DFT results

HSE06 on r2SCAN+rVV10 geometries gives lead-doped tetragonal Hf0.5Zr0.5O2 (space group P42/nmc) with Pb on 9.38% of its cation sites and compensating vacancies on 4.69% of its O sites (cell and ions relaxed to zero stress, single Zr15Hf14Pb3O61 SQS cell) (remark: not checked against measurements; the tetragonal cell is distorted, and is tetragonal only on average) a computed band gap (counting any defect levels) of 4.33 eV.
HSE06 on r2SCAN+rVV10 geometries gives Al-substituted m-phase Hf0.5Zr0.5O2 (P21/c) with an Al cation fraction of 12.5% and a compensating O-vacancy fraction of 3.12% (polar-phase (111) in-plane lattice, ε∥ = -2%, this phase in its lowest-energy epitaxial orientation, single quasirandom Hf14Zr14Al4O62 supercell) (remark: not checked against measurements; the monoclinic phase is strongly distorted) a computed band gap (counting any defect levels) of 5.25 eV.
r2SCAN meta-GGA gives zb-AlN:Ca,V with Ca on 4.17% and V on 2.08% of cation sites (cell and ions relaxed to zero stress, single Al45Ca2VN48 SQS cell) (remark: the same calculation in HSE06 missed its lab check) a computed band gap (counting any defect levels) of 0.86 eV.
HSE06 hybrid DFT gives monoclinic (P21/c) HfO2 with B on 12.5% of the cation sites and compensating vacancies on 3.12% of the O sites (stress-free, one quasi-random Hf28B4O62 cell) (remark: not checked against measurements) a computed band gap (counting any defect levels) of 5.68 eV.
HSE06 on r2SCAN+rVV10 geometries predicts that lanthanum- and gadolinium-doped Pca2_1 ZrO2 with the two dopants on 3.12% and 3.12% of the cation sites respectively and 1.56% of the O sites vacant for charge compensation (zero stress, single Zr30LaGdO63 SQS, lowest-energy unconstrained switching path found, 32 f.u. reversed) (remark: 4f levels left out) has a computed band gap (at the transition state) of 5.13 eV.
HSE06 on r2SCAN+rVV10 geometries predicts that perovskite SrTiO3 with 1 Zn for Ti and 2 Nb for Ti in 4 formula units (lowest arrangement found, stress-free, space group P1) (remark: not checked against measurements) has a computed band gap of 3.12 eV.
HSE06 on r2SCAN+rVV10 geometries predicts that polar orthorhombic (Pca21) HfO2 ((111) film, biaxial strain ε = -2%, uniform switching, tetragonal pathway) has a computed band gap (at the transition state) of 6.49 eV.
r2SCAN+rVV10 gives antipolar orthorhombic Pbca Hf0.5Zr0.5O2 with a lanthanum cation fraction of 6.25% and a compensating oxygen-vacancy concentration of 1.56% of O sites (polar-phase (001) in-plane lattice, ε∥ = +3%, this phase in its lowest-energy epitaxial orientation, single quasirandom Hf15Zr15La2O63 supercell) (remark: not checked against measurements) a computed band gap (counting any defect levels) of 4.18 eV.
HSE06 on r2SCAN+rVV10 geometries predicts that cadmium-doped tetragonal Hf0.5Zr0.5O2 (space group P42/nmc) with Cd on 6.25% of its cation sites and compensating vacancies on 3.12% of its O sites (cell and ions relaxed to zero stress, single Hf15Zr15Cd2O62 SQS cell) (remark: not checked against measurements; the tetragonal cell is distorted, and is tetragonal only on average) has a computed band gap (counting any defect levels) of 5.20 eV.
HSE06 on r2SCAN+rVV10 geometries predicts that a 5-layer stack of BN in Ab Bc Ab Bc Cb stacking (site letters run upward through the stack, cations lowercase and anions uppercase) (remark: not checked against measurements) has a computed band gap of 5.54 eV.
HSE06 on r2SCAN+rVV10 geometries predicts that boron-doped wurtzite GaN (16.7% of cation sites) ((0001) film, equibiaxial strain 0%, one SQS realization, cell contents Ga40B8N48) (remark: this method missed its lab check) has a computed band gap (counting any defect levels) of 3.56 eV.
r2SCAN+rVV10 gives ZrO2 in the monoclinic P21/c phase (coherent with the (101) plane of the polar phase at -3% biaxial strain, in its own most stable orientation) (remark: not checked against measurements; the monoclinic phase is strongly distorted) a computed band gap of 4.66 eV.
HSE06 on r2SCAN+rVV10 geometries predicts that layered hexagonal (held flat) ZnO with Li on 8.33% of the cation sites and In on 8.33% of the cation sites (stress-free, one quasi-random Zn40Li4In4O48 cell) (remark: this method missed its lab check) has a computed band gap (counting any defect levels) of 2.19 eV.
HSE06 on r2SCAN+rVV10 geometries predicts that a rutile cell of 8 TiO2 formula units with 1 Ti replaced with Nd and 1 H inserted interstitially (energetically preferred among sampled configurations, mechanically free, P1 structure) (remark: not checked against measurements; the rutile cell is partly reconstructed; 4f levels left out) has a computed band gap of 3.98 eV.
HSE06 hybrid DFT gives Ta- and N-doped o-HfO2 (Pca2₁), Ta on 12.5% of cation sites and N on 6.25% of anion sites (cell and ions relaxed to zero stress, single Hf28Ta4O60N4 SQS cell) (remark: not checked against measurements) a computed band gap (counting any defect levels) of 4.51 eV.
HSE06 on r2SCAN+rVV10 geometries gives a stack of 5 WSe2 monolayers arranged as AbA BaB AcA CbC BcB (site letters run upward through the stack, cations lowercase and anions uppercase) (remark: not checked against measurements) a computed band gap of 1.61 eV.
HSE06 hybrid DFT gives Pca2₁ HfO2 with 18.8% Fe on cation sites, compensated by vacancies on 4.69% of O sites (cell and ions relaxed to zero stress, single Hf26Fe6O61 SQS cell) (remark: not checked against measurements) a computed band gap (counting any defect levels) of 3.42 eV.
r2SCAN+rVV10 gives Si-doped polar orthorhombic (Pca2_1) Hf0.5Zr0.5O2 with Si on 6.25% of the cation sites and uncompensated vacancies on 1.56% of the O sites (cell and ions relaxed to zero stress, single Hf15Zr15Si2O63 SQS cell) (remark: not checked against measurements) a computed band gap (counting any defect levels) of 2.88 eV.
HSE06 on r2SCAN+rVV10 geometries gives Pca2₁ Hf0.5Zr0.5O2 with 3.12% Ca on cation sites, compensated by vacancies on 1.56% of O sites (film orientation (001), biaxial strain +2%, one Zr16Hf15CaO63 SQS, switching path: uniform, via Pbcm, oxygen through the cation planes) a computed band gap (at the transition state) of 4.60 eV.
HSE06 on r2SCAN+rVV10 geometries gives polar orthorhombic (Pca21) HfO2 with Lu on 12.5% of the cation sites and compensating vacancies on 3.12% of the O sites (stress-free, one quasi-random Hf28Lu4O62 cell, uniform polarization reversal with the polar and spacer layers swapping roles) a computed band gap (at the transition state) of 5.62 eV.
HSE06 hybrid DFT gives Pca2₁ HfO2 with 18.8% Ga on cation sites, compensated by vacancies on 4.69% of O sites (cell and ions relaxed to zero stress, single Hf26Ga6O61 SQS cell) (remark: not checked against measurements) a computed band gap (counting any defect levels) of 5.39 eV.
r2SCAN+rVV10 predicts that layered hexagonal GaN co-doped with 8.33 cat% Mg and 4.17 cat% Nb, held flat (cell and ions relaxed to zero stress, single Ga42Mg4Nb2N48 SQS cell) (remark: the same calculation in HSE06 missed its lab check) has a computed band gap (counting any defect levels) of 1.85 eV.
HSE06 on r2SCAN+rVV10 geometries gives yttrium- and scandium-doped Pca2_1 Hf0.5Zr0.5O2 with the two dopants on 3.12% and 3.12% of the cation sites respectively and 1.56% of the O sites vacant for charge compensation (no applied stress, one quasirandom Hf15Zr15YScO63 supercell, single-domain homogeneous reversal by way of the T phase (P4_2/nmc)) a computed band gap (at the transition state) of 5.37 eV.
HSE06 hybrid DFT gives lutetium-doped wurtzite Al0.83Sc0.17N (8.33% of cation sites) (cell and ions relaxed to zero stress, single Al36Sc8Lu4N48 SQS cell) (remark: this method missed its lab check) a computed band gap (counting any defect levels) of 4.86 eV.
HSE06 on r2SCAN+rVV10 geometries predicts that vacancy-compensated La-doped Pca2₁ ZrO2 (La on 6.25% of cation sites, vacancies on 1.56% of O sites) with the dopants filling adjacent cation planes normal to b in turn (stress-free Zr30La2O63 supercell, uniform ferroelectric switching through the tetragonal phase) has a computed band gap (at the transition state) of 5.21 eV.
HSE06 on r2SCAN+rVV10 geometries gives wurtzite AlN with Yb on 4.17% of the cation sites (stress-free, one quasi-random Al46Yb2N48 cell, lowest unconstrained path found for polarization reversal in 48 formula units) (remark: 4f levels left out) a computed band gap (at the transition state) of 4.88 eV.
HSE06 on r2SCAN+rVV10 geometries predicts that Ta- and N-doped o-HfO2 (Pca2₁), Ta on 6.25% of cation sites and N on 3.12% of anion sites (zero stress, single Hf30Ta2O62N2 SQS, lowest-energy unconstrained switching path found, 32 f.u. reversed) has a computed band gap (at the transition state) of 5.08 eV.
HSE06 on r2SCAN+rVV10 geometries predicts that polar orthorhombic (Pca21) Hf0.25Zr0.75O2 with Ge on 6.25% of the cation sites (stress-free, one quasi-random Zr23Hf7Ge2O64 cell) (remark: not checked against measurements) has a computed band gap (counting any defect levels) of 5.48 eV.
optB86b-vdW gives MoSe2 (4 ML, layer sequence AbA BcB CbC BaB) (site letters run upward through the stack, cations lowercase and anions uppercase) (remark: not checked against measurements) a computed band gap of 0.96 eV.
HSE06 on r2SCAN+rVV10 geometries gives an antiparallel bilayer of CdBr2 on InSe in AbbA BaC stacking (sites lettered from the bottom, anions in capitals, strained to a common lattice) (remark: not checked against measurements) a computed band gap of 2.38 eV.
DD-PBE0 on r2SCAN+rVV10 geometries gives TiO2 in its rutile form (epitaxial (111) film fully strained on RuO2, C2/m phase) (remark: not checked against measurements) a computed band gap of 3.08 eV.
DFT-LDA predicts that gadolinium-doped wurtzite AlN (16.7% of cation sites) ((0001) film, equibiaxial strain -1%, one SQS realization, cell contents Al40Gd8N48) (remark: the same calculation in HSE06 missed its lab check; 4f levels left out) has a computed band gap (counting any defect levels) of 3.29 eV.